compound	system	theory	remark	²⁷Al quadrupolar coupling constant [MHz]	Voronoi atomic spin population ρ [electrons]
wurtzite AlN	Ge–Ge defect pair (GeAl–GeAl), charge -1, spin 1/2, about Cs symmetry, nucleus: Al with 4 N at 1.87 to 1.89 Å, 3.24 Å from the atom with the most spin, mean of 2 alike	PBEsol on HSE06 geometries	this charge is never the stable one	1.61	0.013